Formula, Symmetry, experimental value, Method, Result
NaMnH3, R-3m, -, r²SCAN+rVV10, density 2.73 g/cm³; energy relative to competing phases -25 meV atom⁻¹; energy of cohesion 2.51 eV per atom; DOS(E_F) 0.11 per eV per atom
MnPt5As, P4/mmm, -, DFT (r2SCAN), density 16.59 g/cm³; energy relative to competing phases -9 meV atom⁻¹; energy of cohesion 5.36 eV per atom; DOS(E_F) 0.40 per eV per atom
InBr, Cmcm, "density 4.96 g/cm³ (orthorhombic, 298 K)", DFT (PBE), density 4.73 g/cm³; energy relative to competing phases -43 meV atom⁻¹; energy of cohesion 2.53 eV per atom
U3B16, Amm2, -, DFT (PBE), density 7.60 g/cm³; energy relative to competing phases 126 meV atom⁻¹; energy of cohesion 6.56 eV per atom; DOS(E_F) 0.46 per eV per atom
Be6C2N, P-3m1, -, DFT (r2SCAN), density 2.50 g/cm³; energy relative to competing phases 353 meV atom⁻¹; energy of cohesion 4.94 eV per atom; DOS(E_F) 0.09 per eV per atom
LiSrN, P42/mmc, -, DFT (r2SCAN), density 3.34 g/cm³; energy relative to competing phases -16 meV atom⁻¹; energy of cohesion 3.33 eV per atom
Sr2Fe3O6Cl, P-42_1m, -, DFT (r2SCAN), density 3.50 g/cm³; energy relative to competing phases 45 meV atom⁻¹; energy of cohesion 5.20 eV per atom
KBeAlF6, C2, -, r²SCAN+rVV10, density 2.69 g/cm³; energy relative to competing phases 59 meV atom⁻¹; energy of cohesion 5.12 eV per atom